DFT results

Crystal  System  Functional  Remark  Maximum protrusion of film oxygen beyond the film's outermost cations [angstrom]
short-circuited Ru(0001)/Pca2_1-HfO2(111)/Ru(0001) heterostructure  6 cation planes thick, hcp Ru strained to fit the film, abrupt single-domain model, polarization counted from cubic fluorite, with 1/2 F added for each outermost cation at its top interface, polarized away from the top interface, at the interface that the polarization points away from  r2SCAN+rVV10  not checked against measurements  2.02